r2SCAN+rVV10 shifted to the HSE06 gap run on Pb3CuO4 (Cmcm) finished: refractive index at 589 nm (along a) = 2.77, refractive index at 589 nm (along b) = 2.18, refractive index at 589 nm (along c) = 2.26
r2SCAN shifted to the HSE06 gap run on Y2VO4(AsO4) (I-4m2) finished: refractive index at 589 nm (across c) = 1.89, refractive index at 589 nm (along c) = 2.04
r2SCAN shifted to the HSE06 gap+SOC run on Li2PbTiO4 (Pmn21) finished: refractive index at 589 nm (along a) = 2.19, refractive index at 589 nm (along b) = 2.15, refractive index at 589 nm (along c) = 2.15
r2SCAN+rVV10 shifted to the HSE06 gap run on DySI (Pmmn) finished: refractive index at 589 nm (along a) = 2.36, refractive index at 589 nm (along b) = 2.27, refractive index at 589 nm (along c) = 2.23